## Mg31NbC48 [Cm]
r²SCAN results
ρ: 2.72 g/cm3
signed distance to the hull of all other phases (positive above): 145 meV per atom
cohesive energy: 5.18 eV/atom

## (001) Ga3AsTe3 surface [Cm, No. 8]
r²SCAN results
remark: on the second side of (001), next to Ga and Te
H2 dissociation barrier starting from the gas-phase molecule at the r2SCAN level: 0.554 eV
r2SCAN dissociative adsorption energy of H2 (adjacent fragments): -0.24 eV
r²SCAN transition state energy for dissociative chemisorption of H2: 0.55 eV

## MgTiPt2 [Fm-3m]
r²SCAN results
bulk modulus B: 171 GPa

## (111) CaPt surface [Cmcm, No. 63]
r²SCAN results
work function: 3.8 eV

## (100) antiperovskite Nd3AlC surface
r²SCAN results
surface energy σ: 0.9 J/m^2

## rutile SnO2 [P42/mnm]
G0W0@r2SCAN, before the exciton results
computed fundamental gap from G0W0 without electron–hole interaction: 3.31 eV

## Ca3PdGe3 [Cmcm]
r²SCAN results
shear elastic modulus: 38 GPa
elastic modulus: 95 GPa

## Ta3TeI4Br3 [P3m1, No. 156]
HSE06+D3 results
computed minimum direct band gap: 1.46 eV
computed band gap with SOC: 1.37 eV
ρ: 7.62 g/cm3
signed distance to the hull of all other phases (positive above): -8 meV per atom